Relaxed structures from a DFT study of Te at the coincidence interface of Cu(111) with Ru(0001)

They can include metastable forms and reference structures, such as a clean host or a free molecule. Learned potentials proposed many of the starting structures, and made any amorphous part.

A periodic cell (Cu90Ru48Te), relaxed in r2SCAN with the first 25 atoms held:
139
Lattice="8.8487 2.1895 0 -6.3205 6.5684 0 0 0 23.3596" pbc="T T T"
Ru 1.865 1.82 19.224
Ru -0.64 2.51 19.224
Ru 6.286 2.876 19.211
Ru 3.736 3.631 19.201
Ru 1.248 4.398 19.211
Ru -1.245 5.075 19.206
Ru 5.706 5.415 19.201
Ru -3.764 5.81 19.211
Ru 3.176 6.228 19.201
Ru -6.305 6.564 19.224
Ru 0.625 6.946 19.206
Ru -1.931 7.631 19.206
Cu 0.414 1.442 21.442
Cu 3.009 1.428 21.478
Cu 5.542 1.465 21.459
Cu 1.751 3.516 21.503
Cu -0.872 3.696 21.478
Cu 6.797 3.752 21.503
Cu 0.398 5.747 21.459
Cu -4.779 5.815 21.503
Cu -2.171 5.871 21.459
Cu 1.633 7.959 21.478
Cu 4.341 3.645 21.597
Cu -3.459 3.742 21.597
Cu 2.886 5.696 21.597
Cu 1.687 0.739 0.164
Cu -2.119 2.923 0.212
Cu 0.396 2.896 0.163
Cu 2.967 2.904 0.212
Cu 5.53 2.895 0.222
Cu 8.023 2.889 0.163
Cu -3.393 5.146 0.222
Cu -0.876 5.102 0.177
Cu 1.647 5.051 0.223
Cu -2.088 7.305 0.178
Cu 0.427 7.253 0.177
Cu 2.936 7.265 0.212
Cu 4.211 5.094 0.276
Cu -0.846 2.16 2.235
Cu 1.676 2.189 2.236
Cu 6.768 2.158 2.241
Cu -2.12 4.368 2.25
Cu 0.396 4.354 2.243
Cu -5.88 6.559 2.236
Cu -3.365 6.584 2.243
Cu -0.84 6.554 2.228
Cu 4.226 2.187 2.25
Cu 2.94 4.364 2.284
Cu 5.487 4.356 2.282
Cu 1.693 6.54 2.25
Cu 4.221 6.565 2.284
Cu 0.431 1.45 4.302
Cu 2.942 1.477 4.284
Cu 5.491 1.452 4.277
Cu -3.36 3.628 4.329
Cu -0.848 3.609 4.286
Cu 1.675 3.646 4.316
Cu 4.214 3.643 4.329
Cu 6.756 3.616 4.313
Cu -4.608 5.842 4.313
Cu -2.102 5.828 4.278
Cu 0.433 5.824 4.28
Cu 2.967 5.834 4.331
Cu 1.729 8.02 4.283
Cu -0.827 5.034 6.273
Cu -2.15 7.321 6.27
Cu 0.495 7.326 6.27
Cu 1.694 0.736 6.372
Cu -2.095 2.877 6.383
Cu 0.429 2.898 6.376
Cu 2.937 2.932 6.381
Cu 5.48 2.923 6.364
Cu 8.038 2.912 6.374
Cu -3.359 5.081 6.364
Cu 1.716 5.106 6.368
Cu 4.228 5.1 6.401
Cu 2.996 7.304 6.383
Cu 4.139 2.265 8.447
Cu 6.795 2.273 8.443
Cu 0.497 4.3 8.448
Cu -3.445 6.542 8.439
Te -0.821 6.563 8.395
Cu -0.814 2.173 8.482
Cu 1.686 2.177 8.479
Cu -2.116 4.252 8.451
Cu 5.466 4.35 8.476
Cu 2.959 4.407 8.477
Cu 4.263 6.545 8.476
Cu -5.875 6.58 8.48
Cu 1.821 6.603 8.454
Cu 2.883 1.334 10.544
Cu 5.348 1.527 10.52
Cu -2.054 5.678 10.524
Cu 0.572 5.942 10.536
Cu 0.438 1.453 10.594
Cu -3.313 3.583 10.587
Cu -0.684 3.629 10.557
Cu 4.148 3.645 10.584
Cu 1.752 3.67 10.559
Cu 6.701 3.68 10.556
Cu -4.608 5.766 10.555
Cu 3.006 5.898 10.592
Cu 1.652 8.159 10.555
Ru 3.398 2.189 12.832
Ru 0.824 2.882 12.819
Ru 7.814 3.249 12.818
Ru -1.722 3.637 12.834
Ru 5.296 4.001 12.834
Ru 2.733 4.688 12.835
Ru 4.605 6.561 12.835
Ru -4.853 6.929 12.818
Ru 2.105 7.232 12.833
Ru 0.176 5.405 12.874
Ru -2.346 6.222 12.874
Ru -0.376 7.996 12.873
Ru 1.892 1.808 14.941
Ru -0.643 2.529 14.941
Ru 6.318 2.901 14.948
Ru -1.282 5.082 14.942
Ru 0.636 6.902 14.943
Ru -1.899 7.652 14.941
Ru 2.527 8.73 14.943
Ru 3.789 3.636 14.961
Ru 1.263 4.351 14.952
Ru 5.673 5.448 14.961
Ru -3.805 5.816 14.952
Ru 3.162 6.174 14.964
Ru 3.362 2.168 17.101
Ru 0.832 2.902 17.102
Ru 7.788 3.257 17.102
Ru -1.689 3.625 17.101
Ru 5.257 3.984 17.12
Ru 2.728 4.731 17.12
Ru 0.2 5.457 17.084
Ru -2.317 6.185 17.085
Ru 4.639 6.548 17.122
Ru -4.846 6.915 17.103
Ru 2.102 7.281 17.101
Ru -0.429 8.001 17.086

A slab (Cu91Ru48Te), relaxed in r2SCAN with the first 25 atoms held:
140
Lattice="8.8487 2.1895 0 -6.3205 6.5684 0 0 0 34.05" pbc="T T F"
Ru 1.866 1.82 12.896
Ru -0.639 2.51 12.896
Ru 6.286 2.876 12.884
Ru 3.737 3.631 12.874
Ru 1.248 4.398 12.884
Ru -1.245 5.075 12.879
Ru 5.706 5.415 12.874
Ru -3.764 5.81 12.884
Ru 3.176 6.228 12.874
Ru -6.305 6.564 12.896
Ru 0.625 6.947 12.879
Ru -1.93 7.631 12.879
Cu 0.414 1.442 15.114
Cu 5.542 1.466 15.132
Cu 0.399 5.747 15.132
Cu -2.17 5.871 15.132
Cu 3.009 1.429 15.15
Cu 1.751 3.516 15.176
Cu -0.872 3.696 15.15
Cu 6.798 3.752 15.176
Cu -4.779 5.815 15.176
Cu 1.633 7.959 15.15
Cu 4.342 3.646 15.269
Cu -3.458 3.742 15.269
Cu 2.887 5.697 15.269
Te 2.514 8.737 4.37
Ru 3.361 2.173 6.514
Ru 0.836 2.928 6.521
Ru 7.742 3.309 6.463
Ru -1.702 3.629 6.513
Ru 5.251 3.997 6.516
Ru 2.727 4.722 6.517
Ru 0.197 5.449 6.51
Ru -2.325 6.186 6.51
Ru 4.644 6.529 6.521
Ru -4.795 6.931 6.457
Ru 2.081 7.218 6.463
Ru -0.46 8.003 6.517
Ru 1.886 1.807 8.615
Ru -0.643 2.535 8.615
Ru 6.308 2.902 8.61
Ru 3.78 3.632 8.599
Ru 1.255 4.357 8.607
Ru -1.275 5.087 8.592
Ru 5.675 5.456 8.605
Ru -3.802 5.82 8.608
Ru 3.152 6.185 8.608
Ru 0.625 6.916 8.601
Ru -1.904 7.647 8.6
Ru 2.521 8.741 8.614
Ru 0.201 5.464 10.748
Ru -2.32 6.185 10.748
Ru 3.36 2.17 10.771
Ru 0.833 2.908 10.791
Ru 7.784 3.261 10.778
Ru -1.69 3.629 10.771
Ru 5.256 3.989 10.784
Ru 2.728 4.736 10.784
Ru 4.637 6.549 10.797
Ru -4.848 6.915 10.777
Ru 2.1 7.284 10.772
Ru -0.434 8.004 10.763
Cu 1.682 0.729 17.212
Cu 0.393 2.889 17.213
Cu 8.016 2.883 17.212
Cu -0.877 5.095 17.231
Cu 0.42 7.249 17.229
Cu -2.093 7.296 17.229
Cu -2.121 2.916 17.258
Cu 2.961 2.894 17.258
Cu 5.521 2.888 17.27
Cu 1.644 5.048 17.27
Cu -3.395 5.136 17.27
Cu 4.206 5.087 17.315
Cu 2.929 7.26 17.257
Cu 6.75 2.15 19.31
Cu -0.855 2.154 19.3
Cu 1.669 2.17 19.3
Cu 4.213 2.168 19.315
Cu 0.392 4.344 19.309
Cu 2.933 4.35 19.332
Cu 5.475 4.348 19.333
Cu -2.125 4.357 19.316
Cu -5.899 6.544 19.299
Cu -0.852 6.542 19.304
Cu 1.676 6.532 19.315
Cu -3.378 6.564 19.31
Cu 4.205 6.55 19.333
Cu 0.408 1.426 21.37
Cu 2.936 1.434 21.376
Cu 5.467 1.427 21.375
Cu -3.384 3.616 21.387
Cu -0.861 3.612 21.375
Cu 1.666 3.616 21.379
Cu 4.2 3.617 21.386
Cu 6.732 3.611 21.379
Cu -4.645 5.812 21.38
Cu -2.121 5.809 21.375
Cu 0.406 5.804 21.375
Cu 2.936 5.806 21.387
Cu 1.679 7.993 21.375
Cu 1.669 0.698 23.44
Cu -2.123 2.884 23.444
Cu 0.403 2.884 23.44
Cu 2.932 2.886 23.444
Cu 5.462 2.885 23.443
Cu 7.991 2.884 23.441
Cu -3.387 5.076 23.444
Cu -0.86 5.074 23.439
Cu 1.667 5.075 23.443
Cu 4.197 5.075 23.448
Cu -2.123 7.265 23.439
Cu 0.406 7.264 23.439
Cu 2.935 7.265 23.444
Cu -0.862 2.147 25.5
Cu 1.665 2.148 25.499
Cu 4.194 2.147 25.499
Cu 6.723 2.147 25.499
Cu -2.126 4.337 25.5
Cu 0.401 4.337 25.498
Cu 2.929 4.337 25.502
Cu 5.459 4.336 25.502
Cu -5.918 6.527 25.5
Cu -3.39 6.527 25.499
Cu -0.862 6.527 25.497
Cu 1.666 6.527 25.499
Cu 4.195 6.527 25.502
Cu 0.401 1.415 27.542
Cu 2.93 1.415 27.541
Cu 5.459 1.415 27.541
Cu -3.39 3.604 27.544
Cu -0.862 3.604 27.541
Cu 1.665 3.604 27.542
Cu 4.194 3.604 27.543
Cu 6.723 3.604 27.543
Cu -4.654 5.794 27.542
Cu -2.126 5.794 27.54
Cu 0.402 5.794 27.54
Cu 2.93 5.794 27.543
Cu 1.666 7.983 27.541

A slab (Cu91Ru48Te), relaxed in r2SCAN with the first 25 atoms held:
140
Lattice="8.8487 2.1895 0 -6.3205 6.5684 0 0 0 34.05" pbc="T T F"
Ru 1.866 1.82 12.896
Ru -0.639 2.51 12.896
Ru 6.286 2.876 12.884
Ru 3.737 3.631 12.874
Ru 1.248 4.398 12.884
Ru -1.245 5.075 12.879
Ru 5.706 5.415 12.874
Ru -3.764 5.81 12.884
Ru 3.176 6.228 12.874
Ru -6.305 6.564 12.896
Ru 0.625 6.947 12.879
Ru -1.93 7.631 12.879
Cu 0.414 1.442 15.114
Cu 5.542 1.466 15.132
Cu 0.399 5.747 15.132
Cu -2.17 5.871 15.132
Cu 3.009 1.429 15.15
Cu 1.751 3.516 15.176
Cu -0.872 3.696 15.15
Cu 6.798 3.752 15.176
Cu -4.779 5.815 15.176
Cu 1.633 7.959 15.15
Cu 4.342 3.646 15.269
Cu -3.458 3.742 15.269
Cu 2.887 5.697 15.269
Te 0.408 1.441 4.348
Ru 3.384 2.18 6.505
Ru 0.835 2.93 6.471
Ru 7.757 3.255 6.475
Ru -1.716 3.648 6.503
Ru 5.249 3.997 6.52
Ru 2.732 4.731 6.52
Ru 0.197 5.461 6.514
Ru -2.322 6.185 6.515
Ru 4.626 6.544 6.52
Ru -4.834 6.897 6.471
Ru 2.092 7.254 6.503
Ru -0.437 8.005 6.515
Ru 1.888 1.809 8.603
Ru -0.645 2.537 8.604
Ru 6.296 2.9 8.638
Ru 3.777 3.634 8.597
Ru 1.259 4.374 8.636
Ru -1.27 5.087 8.592
Ru 5.679 5.449 8.596
Ru -3.794 5.81 8.637
Ru 3.156 6.189 8.596
Ru 0.624 6.921 8.591
Ru -1.912 7.645 8.592
Ru 2.52 8.738 8.604
Ru 3.36 2.171 10.772
Ru 0.833 2.907 10.77
Ru 7.784 3.262 10.77
Ru -1.691 3.63 10.772
Ru 5.253 3.99 10.794
Ru 2.729 4.735 10.792
Ru 0.199 5.464 10.758
Ru -2.317 6.186 10.758
Ru 4.636 6.548 10.793
Ru -4.848 6.916 10.77
Ru 2.1 7.284 10.772
Ru -0.433 8.003 10.759
Cu 1.682 0.729 17.213
Cu 0.393 2.89 17.213
Cu 8.016 2.883 17.212
Cu -0.877 5.096 17.23
Cu 0.42 7.249 17.229
Cu -2.093 7.295 17.229
Cu -2.122 2.916 17.257
Cu 2.962 2.894 17.257
Cu 5.521 2.888 17.27
Cu 1.644 5.048 17.27
Cu -3.395 5.136 17.27
Cu 4.206 5.087 17.315
Cu 2.93 7.26 17.257
Cu -0.855 2.154 19.299
Cu 1.67 2.17 19.299
Cu 4.213 2.168 19.314
Cu 6.75 2.15 19.31
Cu 0.392 4.344 19.309
Cu 2.933 4.349 19.332
Cu 5.475 4.348 19.333
Cu -2.125 4.358 19.315
Cu -5.899 6.544 19.299
Cu -0.852 6.542 19.304
Cu 1.676 6.532 19.314
Cu -3.378 6.564 19.31
Cu 4.205 6.55 19.333
Cu 0.409 1.427 21.369
Cu 2.936 1.434 21.375
Cu 5.468 1.427 21.375
Cu -3.383 3.616 21.387
Cu -0.861 3.612 21.374
Cu 1.666 3.616 21.379
Cu 4.201 3.616 21.386
Cu 6.733 3.611 21.379
Cu -4.645 5.812 21.38
Cu -2.12 5.809 21.375
Cu 0.407 5.804 21.374
Cu 2.937 5.806 21.386
Cu 1.679 7.993 21.375
Cu 1.67 0.698 23.44
Cu -2.122 2.884 23.444
Cu 0.404 2.884 23.44
Cu 2.932 2.886 23.444
Cu 5.463 2.884 23.443
Cu 7.992 2.884 23.44
Cu -3.386 5.076 23.443
Cu -0.859 5.074 23.439
Cu 1.668 5.074 23.443
Cu 4.198 5.075 23.448
Cu -2.122 7.265 23.439
Cu 0.407 7.264 23.439
Cu 2.935 7.265 23.444
Cu -0.861 2.147 25.499
Cu 1.666 2.148 25.499
Cu 4.195 2.147 25.499
Cu 6.724 2.147 25.498
Cu -2.125 4.337 25.499
Cu 0.402 4.336 25.498
Cu 2.93 4.337 25.502
Cu 5.459 4.336 25.502
Cu -5.917 6.527 25.499
Cu -3.389 6.528 25.498
Cu -0.861 6.527 25.496
Cu 1.667 6.527 25.499
Cu 4.196 6.527 25.502
Cu 0.403 1.415 27.541
Cu 2.931 1.415 27.54
Cu 5.46 1.414 27.54
Cu -3.389 3.604 27.543
Cu -0.861 3.604 27.541
Cu 1.666 3.604 27.542
Cu 4.195 3.604 27.543
Cu 6.724 3.604 27.542
Cu -4.653 5.794 27.541
Cu -2.125 5.794 27.539
Cu 0.403 5.794 27.539
Cu 2.931 5.794 27.542
Cu 1.667 7.983 27.541

A slab (Cu91Ru48Te), relaxed in r2SCAN with the first 25 atoms held:
140
Lattice="8.8487 2.1895 0 -6.3205 6.5684 0 0 0 34.05" pbc="T T F"
Ru 1.866 1.82 12.896
Ru -0.639 2.51 12.896
Ru 6.286 2.876 12.884
Ru 3.737 3.631 12.874
Ru 1.248 4.398 12.884
Ru -1.245 5.075 12.879
Ru 5.706 5.415 12.874
Ru -3.764 5.81 12.884
Ru 3.176 6.228 12.874
Ru -6.305 6.564 12.896
Ru 0.625 6.947 12.879
Ru -1.93 7.631 12.879
Cu 0.414 1.442 15.114
Cu 5.542 1.466 15.132
Cu 0.399 5.747 15.132
Cu -2.17 5.871 15.132
Cu 3.009 1.429 15.15
Cu 1.751 3.516 15.176
Cu -0.872 3.696 15.15
Cu 6.798 3.752 15.176
Cu -4.779 5.815 15.176
Cu 1.633 7.959 15.15
Cu 4.342 3.646 15.269
Cu -3.458 3.742 15.269
Cu 2.887 5.697 15.269
Ru 3.356 2.174 6.508
Ru 0.827 2.9 6.508
Ru 7.784 3.263 6.508
Ru -1.699 3.627 6.508
Ru 5.253 3.995 6.511
Ru 2.726 4.726 6.51
Ru 0.198 5.454 6.505
Ru -2.33 6.185 6.505
Ru 4.624 6.549 6.51
Ru -4.857 6.917 6.508
Ru 2.098 7.28 6.508
Ru -0.433 8.01 6.505
Ru 1.884 1.807 8.612
Ru -0.643 2.535 8.613
Ru 6.308 2.902 8.606
Ru 3.78 3.632 8.605
Ru 1.255 4.361 8.606
Ru -1.275 5.087 8.599
Ru 5.676 5.453 8.605
Ru -3.804 5.819 8.606
Ru 3.151 6.186 8.604
Ru 0.624 6.917 8.599
Ru -1.909 7.646 8.599
Ru 2.519 8.74 8.612
Ru 3.361 2.171 10.775
Ru 0.833 2.907 10.781
Ru 7.785 3.262 10.78
Ru -1.692 3.63 10.776
Ru 5.255 3.989 10.788
Ru 2.728 4.734 10.787
Ru 0.201 5.462 10.753
Ru -2.319 6.185 10.752
Ru 4.636 6.55 10.787
Ru -4.848 6.915 10.78
Ru 2.099 7.283 10.776
Ru -0.433 8.005 10.753
Cu 1.682 0.729 17.212
Cu 0.392 2.89 17.214
Cu 8.015 2.883 17.212
Cu -0.877 5.096 17.23
Cu 0.42 7.249 17.23
Cu -2.094 7.296 17.229
Cu -2.121 2.916 17.258
Cu 2.962 2.894 17.258
Cu 5.521 2.888 17.27
Cu 1.644 5.047 17.271
Cu -3.395 5.136 17.271
Cu 4.206 5.087 17.314
Cu 2.929 7.261 17.257
Cu 6.75 2.15 19.309
Cu -0.855 2.153 19.302
Cu 1.67 2.17 19.299
Cu 4.214 2.169 19.314
Cu 0.392 4.344 19.309
Cu 5.475 4.348 19.332
Cu -2.125 4.358 19.316
Cu 2.934 4.35 19.335
Cu -5.899 6.545 19.297
Cu -0.852 6.542 19.307
Cu 1.677 6.532 19.315
Cu -3.377 6.563 19.309
Cu 4.204 6.55 19.332
Cu 0.412 1.425 21.374
Cu 2.936 1.432 21.371
Cu 5.468 1.428 21.374
Cu -3.384 3.618 21.384
Cu -0.86 3.612 21.375
Cu 1.666 3.616 21.378
Cu 4.203 3.616 21.387
Cu 6.732 3.61 21.378
Cu -4.644 5.812 21.379
Cu -2.123 5.809 21.381
Cu 0.406 5.804 21.373
Cu 2.939 5.81 21.392
Cu 1.682 7.994 21.371
Cu 1.677 0.697 23.448
Cu -2.123 2.883 23.436
Cu 0.404 2.884 23.441
Cu 2.932 2.886 23.436
Cu 5.463 2.884 23.448
Cu 7.992 2.883 23.442
Cu -0.858 5.073 23.439
Cu 1.668 5.073 23.443
Cu 4.199 5.074 23.449
Cu -2.122 7.266 23.44
Cu 0.408 7.263 23.43
Cu -3.39 5.071 23.451
Cu 2.933 7.271 23.451
Cu 4.191 2.149 25.492
Cu 6.725 2.143 25.491
Cu -0.86 2.155 25.505
Cu 1.67 2.158 25.504
Cu -2.117 4.33 25.503
Cu 0.403 4.337 25.514
Cu 2.923 4.335 25.508
Cu 5.463 4.339 25.495
Cu -5.911 6.543 25.505
Cu -3.377 6.516 25.504
Cu -0.854 6.522 25.502
Cu 1.658 6.525 25.503
Cu 4.181 6.523 25.506
Cu 2.951 1.393 27.53
Cu 5.458 1.432 27.53
Cu -3.418 3.598 27.53
Cu 4.21 3.597 27.532
Cu 6.71 3.593 27.532
Cu -4.652 5.795 27.543
Cu 1.677 8.012 27.53
Cu 0.409 1.41 27.561
Cu -0.919 3.572 27.579
Cu 1.723 3.57 27.581
Cu -2.132 5.791 27.558
Cu 2.932 5.802 27.559
Cu 0.405 5.861 27.577
Te 0.399 4.339 29.593

A slab (Cu90Ru48Te), relaxed in r2SCAN with the first 25 atoms held:
139
Lattice="8.8487 2.1895 0 -6.3205 6.5684 0 0 0 34.05" pbc="T T F"
Ru 1.866 1.82 12.896
Ru -0.639 2.51 12.896
Ru 6.286 2.876 12.884
Ru 3.737 3.631 12.874
Ru 1.248 4.398 12.884
Ru -1.245 5.075 12.879
Ru 5.706 5.415 12.874
Ru -3.764 5.81 12.884
Ru 3.176 6.228 12.874
Ru -6.305 6.564 12.896
Ru 0.625 6.947 12.879
Ru -1.93 7.631 12.879
Cu 0.414 1.442 15.114
Cu 5.542 1.466 15.132
Cu 0.399 5.747 15.132
Cu -2.17 5.871 15.132
Cu 3.009 1.429 15.15
Cu 1.751 3.516 15.176
Cu -0.872 3.696 15.15
Cu 6.798 3.752 15.176
Cu -4.779 5.815 15.176
Cu 1.633 7.959 15.15
Cu 4.342 3.646 15.269
Cu -3.458 3.742 15.269
Cu 2.887 5.697 15.269
Te 5.673 5.457 4.372
Ru 3.355 2.169 6.513
Ru 0.832 2.901 6.514
Ru 7.805 3.241 6.521
Ru -1.639 3.641 6.463
Ru 5.238 3.935 6.464
Ru 2.699 4.719 6.524
Ru 0.203 5.456 6.51
Ru -2.321 6.214 6.516
Ru 4.581 6.595 6.469
Ru -4.858 6.92 6.514
Ru 2.095 7.283 6.514
Ru -0.434 8.006 6.51
Ru 1.884 1.807 8.606
Ru -0.641 2.535 8.616
Ru 6.309 2.902 8.608
Ru 3.781 3.632 8.607
Ru 1.26 4.362 8.607
Ru -1.273 5.088 8.601
Ru 5.678 5.452 8.61
Ru -3.803 5.82 8.609
Ru 3.153 6.186 8.608
Ru 0.624 6.916 8.593
Ru -1.91 7.643 8.599
Ru 2.517 8.743 8.614
Ru 0.199 5.461 10.749
Ru -0.433 8.006 10.748
Ru 3.361 2.172 10.77
Ru 0.831 2.907 10.777
Ru 7.784 3.261 10.791
Ru -1.691 3.63 10.773
Ru 5.253 3.989 10.786
Ru 2.726 4.735 10.797
Ru -2.318 6.186 10.763
Ru 4.636 6.55 10.786
Ru -4.847 6.914 10.777
Ru 2.101 7.282 10.771
Cu 1.682 0.73 17.213
Cu 0.394 2.89 17.213
Cu 8.016 2.884 17.213
Cu -0.877 5.097 17.23
Cu 0.42 7.25 17.23
Cu -2.094 7.296 17.229
Cu -2.121 2.918 17.257
Cu 2.963 2.895 17.257
Cu 5.522 2.889 17.27
Cu 1.645 5.048 17.27
Cu -3.396 5.137 17.27
Cu 4.207 5.087 17.314
Cu 2.93 7.26 17.259
Cu -0.855 2.156 19.298
Cu 1.669 2.172 19.298
Cu 4.214 2.17 19.315
Cu 6.751 2.151 19.311
Cu 0.39 4.345 19.308
Cu 5.476 4.349 19.333
Cu -2.127 4.359 19.316
Cu 2.933 4.35 19.332
Cu -5.899 6.544 19.298
Cu -0.853 6.544 19.305
Cu 1.675 6.531 19.316
Cu 4.205 6.549 19.334
Cu -3.378 6.565 19.31
Cu 0.409 1.428 21.366
Cu 2.937 1.438 21.371
Cu 5.469 1.431 21.376
Cu -3.384 3.619 21.395
Cu -0.864 3.615 21.375
Cu 1.665 3.619 21.375
Cu 4.202 3.622 21.386
Cu 6.734 3.616 21.38
Cu -4.644 5.812 21.378
Cu -2.122 5.813 21.377
Cu 0.405 5.806 21.375
Cu 2.938 5.807 21.388
Cu 1.681 7.995 21.376
Cu 1.673 0.698 23.432
Cu 0.401 2.884 23.432
Cu 2.932 2.892 23.437
Cu 5.464 2.894 23.442
Cu 7.995 2.886 23.437
Cu -0.866 5.073 23.436
Cu 1.666 5.074 23.441
Cu -2.124 7.27 23.437
Cu 0.407 7.266 23.436
Cu 2.942 7.262 23.442
Cu -2.125 2.887 23.454
Cu -3.386 5.075 23.454
Cu 4.201 5.078 23.459
Cu -0.868 2.152 25.497
Cu 1.667 2.15 25.483
Cu 4.198 2.153 25.485
Cu 6.721 2.151 25.488
Cu -2.145 4.329 25.534
Cu 0.398 4.34 25.484
Cu 2.937 4.345 25.5
Cu 5.46 4.362 25.538
Cu -5.915 6.525 25.485
Cu -3.388 6.523 25.496
Cu -0.859 6.526 25.486
Cu 1.67 6.532 25.489
Cu 4.216 6.518 25.539
Cu 0.4 1.425 27.536
Cu 2.927 1.414 27.535
Cu 5.464 1.426 27.535
Cu -0.837 3.607 27.507
Cu 1.672 3.608 27.536
Cu 4.181 3.587 27.51
Cu 6.738 3.586 27.511
Cu -4.665 5.822 27.509
Cu -2.113 5.821 27.509
Cu 0.394 5.798 27.535
Cu 2.906 5.797 27.512
Cu 1.672 7.979 27.537

A slab (Cu90Ru48Te), relaxed in r2SCAN with the first 25 atoms held:
139
Lattice="8.8487 2.1895 0 -6.3205 6.5684 0 0 0 34.05" pbc="T T F"
Ru 1.866 1.82 12.896
Ru -0.639 2.51 12.896
Ru 6.286 2.876 12.884
Ru 3.737 3.631 12.874
Ru 1.248 4.398 12.884
Ru -1.245 5.075 12.879
Ru 5.706 5.415 12.874
Ru -3.764 5.81 12.884
Ru 3.176 6.228 12.874
Ru -6.305 6.564 12.896
Ru 0.625 6.947 12.879
Ru -1.93 7.631 12.879
Cu 0.414 1.442 15.114
Cu 5.542 1.466 15.132
Cu 0.399 5.747 15.132
Cu -2.17 5.871 15.132
Cu 3.009 1.429 15.15
Cu 1.751 3.516 15.176
Cu -0.872 3.696 15.15
Cu 6.798 3.752 15.176
Cu -4.779 5.815 15.176
Cu 1.633 7.959 15.15
Cu 4.342 3.646 15.269
Cu -3.458 3.742 15.269
Cu 2.887 5.697 15.269
Ru 3.356 2.173 6.508
Ru 0.827 2.9 6.508
Ru 7.784 3.263 6.508
Ru -1.699 3.627 6.508
Ru 5.254 3.995 6.511
Ru 2.726 4.726 6.51
Ru 0.198 5.454 6.505
Ru -2.33 6.185 6.505
Ru 4.624 6.549 6.51
Ru -4.857 6.918 6.508
Ru 2.098 7.28 6.508
Ru -0.433 8.009 6.505
Ru 1.885 1.807 8.612
Ru -0.643 2.534 8.613
Ru 6.308 2.902 8.606
Ru 3.78 3.632 8.605
Ru 1.255 4.361 8.606
Ru -1.275 5.088 8.599
Ru 5.677 5.453 8.605
Ru -3.803 5.818 8.606
Ru 3.152 6.186 8.604
Ru 0.624 6.917 8.598
Ru -1.909 7.646 8.599
Ru 2.519 8.74 8.612
Ru 3.361 2.171 10.774
Ru 0.833 2.906 10.78
Ru 7.784 3.262 10.782
Ru -1.691 3.63 10.775
Ru 5.254 3.99 10.788
Ru 2.728 4.734 10.788
Ru 0.201 5.462 10.753
Ru -2.319 6.185 10.754
Ru 4.636 6.55 10.787
Ru -4.848 6.915 10.779
Ru 2.099 7.283 10.775
Ru -0.432 8.004 10.753
Cu 1.681 0.729 17.214
Cu 0.392 2.889 17.214
Cu 8.017 2.883 17.212
Cu -0.878 5.096 17.229
Cu 0.42 7.249 17.231
Cu -2.095 7.297 17.228
Cu -2.123 2.918 17.258
Cu 2.962 2.895 17.258
Cu 5.521 2.888 17.27
Cu 1.642 5.046 17.268
Cu -3.397 5.135 17.271
Cu 4.207 5.088 17.314
Cu 2.928 7.261 17.258
Cu -0.858 2.156 19.297
Cu 1.669 2.171 19.297
Cu 4.213 2.17 19.318
Cu 6.752 2.152 19.309
Cu 0.39 4.345 19.311
Cu 5.474 4.347 19.333
Cu -2.125 4.36 19.316
Cu 2.934 4.351 19.33
Cu -5.899 6.543 19.302
Cu -0.855 6.544 19.303
Cu 1.675 6.529 19.314
Cu -3.377 6.562 19.309
Cu 4.202 6.55 19.333
Cu 0.405 1.43 21.363
Cu 2.934 1.433 21.368
Cu 5.472 1.429 21.375
Cu -3.385 3.619 21.384
Cu -0.863 3.614 21.378
Cu 1.668 3.619 21.373
Cu 4.201 3.62 21.388
Cu 6.732 3.612 21.382
Cu -4.645 5.813 21.38
Cu -2.12 5.812 21.38
Cu 0.403 5.809 21.376
Cu 2.935 5.808 21.391
Cu 1.677 7.991 21.374
Cu 1.667 0.701 23.433
Cu -2.123 2.882 23.442
Cu 0.406 2.885 23.433
Cu 2.929 2.883 23.438
Cu 5.462 2.882 23.442
Cu 7.997 2.88 23.441
Cu -3.386 5.078 23.442
Cu -0.859 5.076 23.437
Cu 1.659 5.072 23.444
Cu 4.195 5.074 23.447
Cu -2.123 7.274 23.441
Cu 2.932 7.266 23.443
Cu 0.406 7.265 23.458
Cu -0.862 2.148 25.493
Cu 1.665 2.149 25.482
Cu 4.2 2.168 25.505
Cu 6.721 2.163 25.505
Cu -2.14 4.333 25.488
Cu 0.382 4.334 25.504
Cu 2.928 4.34 25.496
Cu 5.46 4.355 25.492
Cu -5.905 6.514 25.505
Cu -3.39 6.53 25.493
Cu -0.873 6.52 25.504
Cu 1.679 6.524 25.506
Cu 4.208 6.521 25.491
Cu 0.409 1.406 27.522
Cu 2.934 1.429 27.522
Cu 5.452 1.404 27.532
Cu 1.651 3.604 27.522
Cu 0.414 5.798 27.531
Cu 1.656 7.996 27.533
Cu -0.87 3.599 27.552
Cu 4.19 3.615 27.554
Cu 6.71 3.603 27.555
Cu -4.647 5.795 27.555
Cu -2.12 5.787 27.552
Cu 2.932 5.807 27.554
Te -3.392 3.607 28.631
